Computed values

We ran PBEsol+SOC on NbTa2SiC4 (P3m1) and found that its calculated band gap is 0.00 eV.
We ran DD-RSH-CAM on tetragonal Ag1 Br1 O1 Pb1 (P4/nmm) (pressure: 1 GPa) and found that its calculated band gap is 1.99 eV.
We ran PBEsol on orthorhombic As1 K1 La1 (Imm2) (pressure: 2 GPa) and found that its calculated band gap is 0.00 eV.
When LaLuTa2N4O2 (Fmm2) is calculated with LC-ωPBE, the calculated band gap is 6.77 eV.
When trigonal As2 Bi1 Y3 (P$\bar{3}$m1) (ordered P$\bar{3}$m1 structure with 33% unlike-atom pairs) is calculated with HSE06, the calculated band gap is 0.00 eV.
We ran DD-r2SCANH on tetragonal Be2 Cu1 Sc1 Te4 (I$\bar{4}$2m) (in the unit cell of Be$_2$CuGaTe$_4$) and found that its calculated band gap is 1.97 eV.
We ran r2SCAN on trigonal Se1 Sn3 Te2 (P$\bar{3}$m1) (uniaxially strained by +1% along [0001], zero transverse strain) and found that its calculated band gap is 0.00 eV.
We ran PBEsol on orthorhombic Pb3 Se4 Sn1 (Cmmm) and found that its calculated band gap is 0.00 eV.
We ran SCC-DFTB+LJ (tight binding) on triclinic C$_{16}$H$_{11}$N$_3$ (P$\bar{1}$) and found that its calculated band gap is 2.40 eV.
When orthorhombic Al3 As5 Ga4 N2 (Imm2) is calculated with LAK, the calculated band gap is 0.49 eV.
When Ga4PAsSb2 (Amm2) is calculated with sX-LDA, the calculated band gap is 0.34 eV.
When zircon-type LuCrO$_4$ (ISPIN = 1) is calculated with PBEsol, the calculated band gap is 0.00 eV.
We ran DSH on C6H4Br2O2Te (Pc) and found that its calculated band gap is 4.53 eV.
We ran r2SCAN-L on ScNi2 (Fd-3m) (+1% uniaxial strain along [001]) and found that its calculated band gap is 0.00 eV.
When orthorhombic C$_2$H$_6$Br$_5$SeTa (Cmc2$_1$) (pressure: 1 GPa) is calculated with r2SCAN+D3(BJ), the calculated band gap is 2.17 eV.
When triclinic C$_{23}$H$_{11}$F$_5$O$_2$S$_2$ (P$\bar{1}$) (pressure: 2 GPa) is calculated with HSE06+D3(BJ) (remark: doubtful: the cell isn't fully relaxed), the calculated band gap is 2.29 eV.